Crystal	Space group	Theory	Band gap by r2SCAN with spin-orbit coupling [eV]
Ge3Se2S	C2/m	r2SCAN with spin-orbit coupling	0.04